Calculated properties

[r²SCAN+rVV10] α-cristobalite SiO2(101) with 4.9 single silanols per nm², band of the bend of CH bonded to two C and Ir (mixed with the C-C stretch of CH2 bonded to two C; the 5th highest in wavenumber of 8 such; 2 modes per cell) at the reacting site after the step O-H* + Ir(EtCp)(cod) → O-Ir(cod)* + EtCpH (cod = 1,5-cyclooctadiene), 1.6 nm² cell (remark: such values missed their lab check in r2SCAN+rVV10; the product may have lower forms): lower end of the band's harmonic frequency range = 985 cm^-1, position of the band's highest-lying mode in the harmonic approximation = 991 cm^-1